DFT results

Calculations on Y16MnGa15O48 (P-1, #2) with r²SCANh yield a computed band gap of 2.4 eV.
With HSE06+D3, we obtain for GaClF2 (P-1, #2) a computed band gap of 4.6 eV.
With r2SCAN meta-GGA, we obtain for La3BiMgO4 (I4mm, #107) a computed band gap of 0.5 eV.
With rev-vdW-DF2, we obtain for CsNbSBr4 (C2, #5) a computed band gap of 1.6 eV.
With HSE06 hybrid DFT, we obtain for Li2ZnSnSe2S2 (P21) a computed band gap of 2.9 eV.
Calculations on Mo6AsTe6Br (R-3) with r²SCAN+rVV10 yield a computed band gap of 0.0 eV.
With HSE06 hybrid DFT, we obtain for NbPtAl (P63/mmc, #194) a computed band gap of 0.0 eV.
Calculations on Zn3Be4O7 (P63, #173) with r2SCAN meta-GGA yield a computed band gap of 3.8 eV.
Calculations on Ni2Pt3Hg2 (Cmmm, #65) with r2SCAN meta-GGA yield a computed band gap of 0.0 eV.
With HSE06 hybrid DFT, we obtain for GaZrS3Br (R-3, #148) a computed band gap of 1.6 eV.
Calculations on CsC5 (Cmmm, #65) with r²SCAN+rVV10 yield a computed band gap of 0.0 eV.
With HSE06 hybrid DFT, we obtain for GeP2S6 (R3, #146) a computed band gap of 1.8 eV.
Calculations on Gd3Al4Si2O4N7 (P4bm) with HSE06 hybrid DFT yield a computed band gap of 3.9 eV.
With r2SCAN meta-GGA, we obtain for HfCd (P4mm, #99) a computed band gap of 0.0 eV.
With r2SCAN meta-GGA, we obtain for BaCo2(AsO4)2 (R-3) a computed band gap of 1.2 eV.
With HSE06 hybrid DFT, we obtain for TaSbO4F2 (C2/m, #12) a computed band gap of 5.1 eV.